First-principles data

| Formula | Space group | Functional | Remark | Maximum zone-center phonon frequency (no LO-TO splitting) [cm⁻¹] |
|---|---|---|---|---|
| La₂AsSe | I4₁/amd, tetragonal | PET-OMAD-S (machine-learned potential) | without LO-TO splitting | 147 |
| AgAuPdY | I4̄m2, tetragonal | SevenNet-0 (machine-learned potential) | doubtful: it relaxed to a cell whose proportions differ from the given one's by over 8%; without LO-TO splitting | 144 |
| GaB3N3P | P3m1 | GGA-PBEsol | without LO-TO splitting | 1091 |
| BiSnIn | F4̄3m, cubic | GGA-PBEsol | without LO-TO splitting | 94 |
| Ni₂W | P6/mmm, hexagonal | MEAM (force field) | without LO-TO splitting | 1164 |
| In₂V₄CN | P3̄m1, trigonal | MACE-MPA-0 (machine-learned potential) | without LO-TO splitting | 533 |
| SnPd₃Mg₂ | P3̄m1, trigonal | PET-OMat-S (machine-learned potential) | without LO-TO splitting | 250 |
| Ni₅Ti | Cmmm, orthorhombic | SevenNet-l3i5 (machine-learned potential) | without LO-TO splitting | 272 |
| ZnTa₂Ti₂ | Fmmm, orthorhombic | PET-OMat-S (machine-learned potential) | without LO-TO splitting | 228 |
| Ga₂Ni₂Ba | I4/mmm, tetragonal | PET-OMat-S (machine-learned potential) | without LO-TO splitting | 191 |
| SnIn₂Ag₂ | P4/mbm, tetragonal | MACE-MPA-0 (machine-learned potential) | without LO-TO splitting | 138 |
| Zn₄CdTe₅ | Cm, monoclinic | bond-order (force field) | without LO-TO splitting | 240 |
| Mo₂V₇ | C2/m, monoclinic | PET-OMAD-S (machine-learned potential) | without LO-TO splitting | 272 |
| ReCs₂FBr₅ | I4mm, tetragonal | SevenNet-l3i5 (machine-learned potential) | not the ground state; without LO-TO splitting | 461 |
| PtHf₃Se₈ | C2/m, monoclinic | PET-OMAD-S+D3(BJ) (machine-learned potential) | without LO-TO splitting | 238 |
| Hf₂SSe₃ | Pmn2₁, orthorhombic | rVV10 | without LO-TO splitting | 284 |
| TaHf₂Ca₃N₆ | C2/m, monoclinic | PET-OMat-S (machine-learned potential) | without LO-TO splitting | 600 |
| YMg₂As₂ | P3̄m1, trigonal | PET-MAD-S 1.6 (machine-learned potential) | without LO-TO splitting | 291 |
| ZnMgSr₂ | Fm3̄m, cubic | SevenNet-0 (machine-learned potential) | without LO-TO splitting | 134 |
| Zn₂Cd₃Te₅ | I4̄m2, tetragonal | GGA-PBEsol | without LO-TO splitting | 184 |
| MgCa₄Sr | P4/mmm, tetragonal | PET-MAD-S 1.6 (machine-learned potential) | without LO-TO splitting | 184 |
| Sc3RuPt2 | P-3m1 | PET-OMAD-S (machine-learned potential) | without LO-TO splitting | 258 |
| K₂SCl₆ | C2/m, monoclinic | GGA-PBEsol | without LO-TO splitting | 357 |
| Ni₂Pt₂W | C2/m, monoclinic | SevenNet-0 (machine-learned potential) | doubtful: it relaxed to a cell whose proportions differ from the given one's by over 8%; without LO-TO splitting | 211 |